Zr₃MoRu₂Si₃ [Cm], neutral Zr vacancy (site 1 of 2), 27 atoms per supercell
functional: r2SCAN
average nearest-neighbor outward relaxation at the defect site: -0.054 Å
maximum host-atom displacement: 0.183 Å

TaNbCo₃Cu [Amm2], W atom occupying a Ta lattice site, on 1 of 6 sublattice sites
functional: r2SCAN-L
DOS within ~0.4 eV of E_F: 1.324 states/eV per atom

Au₇Al₃ [P6₃mc], Cd atom occupying an Al lattice site, on 1 of 12 sublattice sites
functional: HSE06
DOS within ~0.4 eV of E_F: 0.233 states/eV per atom

ordered Mg₀.₂₅Cd₀.₇₅Te [Amm2], Bi atom occupying a Cd lattice site (site 1 of 2), with 8.33% bismuth
functional: LDA
remark: doubtful
net spin magnetisation per cell: 0.337 μB
largest local magnetic moment (spin contribution): 0.094 μB

HfZrCoSi2 [C2/m], (010) surface, 5.8 Å film
functional: r2SCAN+rVV10
surface formation energy: 2.84 J/m²

(110)-oriented PtAu₃ surface [Pmmm], 11.6-Å-thick slab
functional: TM
work function: 5.34 eV

BaScB₂O₆ [R-3], C atom occupying a B lattice site, on 1 of 8 sublattice sites
functional: r2SCAN
DOS within ~0.4 eV of E_F: 0.375 states/eV per atom

CoPtNi₃ [R3m]
functional: MVS
DOS within ~0.2 eV of E_F: 1.263 states/eV per atom
spin polarization near the Fermi level: -78.13 %
largest local magnetic moment (spin contribution): 1.961 μB

TiRuIrAl [F-43m], (110) surface, 10.7 Å film
functional: r2SCAN+SOC
surface formation energy: 2.82 J/m²

(001)-oriented V₂WSi₆ surface [C222], 6.4-Å-thick slab
functional: r2SCAN
surface formation energy: 2.23 J/m²

CoGe2, (100) film, about 7 Å thick, with Ni for the outermost Co
functional: HISS+SOC
DOS within ~0.2 eV of E_F: 0.335 states/eV per atom

Pd₄Ni₄Sn₃Ge [Cm]
functional: MACE-MPA-0 (machine-learned potential)
ΔE_f: -0.35 eV atom⁻¹

MgZnO2 [P4/nmm], (100) surface, 6.0 Å film
functional: rigid-ion Morse (force field)
surface formation energy: 1.95 J/m²

ordered Mg₁.₅Zn₀.₅Au [P4/mmm], Pt atom occupying an Au lattice site, on 1 of 16 sublattice sites
functional: PBEsol
DOS within ~0.4 eV of E_F: 0.279 states/eV per atom

NiAg₂Cu₄ [Cm]
functional: r2SCAN
ΔE_f: 0.14 eV atom⁻¹

TiGaAl [I41/amd]
functional: LDA
elastic modulus C33: 223.8 GPa
elastic modulus C44: 91.91 GPa
Poisson's ratio from the Hill-averaged bulk and shear moduli: 0.220
isotropic aggregate V_P: 6.622 km s⁻¹
v_t (polycrystal): 3.968 km s⁻¹
Debye temperature from elastic wave velocities: 531.2 K